Calculated properties

* AsTeCl in Pnma, #62: HSE06 calculated bandgap energy 1.08 eV
* AgHgSiF7(110) in I212121, #24: r2SCAN (remark: may be polar) surface energy 0.24 J/m2
* CaSn2As2 in R-3m, #166, start: HSE06: G0W0 from HSE06 with spin-orbit coupling G₀W₀ margin of the topological class 0.04 eV, signed inversion gap at the G0W0 level (negative when bands are inverted) 0.04 eV, lasting inversion energy E_inv at the G_0W_0 level 0.04 eV
* CuPdTe3 in P-3m1, #164: r2SCAN+rVV10 crystal density 7.34 g/cc, energy relative to competing phases 15 meV/atom, cohesive energy Ec 3.44 eV per atom, density of states at the Fermi energy 0.63 per eV per atom
* Pb5Se4Cl2 in C2/m, #12: r2SCAN+rVV10 net spin moment 0.00 Bohr magnetons per atom
* MgCd2ZnTe4 in I-4, #82: r2SCAN rigidity modulus 16 GPa, Young's modulus of elasticity 43 GPa
* YCuS2(101) in Pnma, #62: r2SCAN surface energy 0.55 J/m2
* Pb2TiO6 in Pbcn, #60: r2SCAN+rVV10 crystal density 8.33 g/cc, energy relative to competing phases 20 meV/atom, cohesive energy Ec 4.93 eV per atom
* La4NiTi2N7 in Immm: r2SCAN rigidity modulus 61 GPa, Young's modulus of elasticity 159 GPa
* LaMnF6 in P4/nmm: r2SCAN+U crystal density 3.95 g/cc, energy relative to competing phases 161 meV/atom
* Mg2Nb3W5 in P4/nmm: r2SCAN mean atomic volume 17.8 Å³ per atom
* Cs2SiH6 in Fm-3m, #225: r2SCAN mean atomic volume 17.2 Å³ per atom
* Zn3HfPN5 in Cm, #8: r2SCAN+rVV10 crystal density 7.16 g/cc, energy relative to competing phases 18 meV/atom, cohesive energy Ec 4.76 eV per atom
* PmScSiO5 in P21/c, #14: r2SCAN formation energy -3.55 eV per atom
* ScTa3N6(111) in Ia-3, #206: r2SCAN surface energy 1.30 J/m2
* Zn2AlAsO6 in P-31m, #162: r2SCAN+rVV10 calculated smallest valence-to-conduction band separation at the same k-point 4.01 eV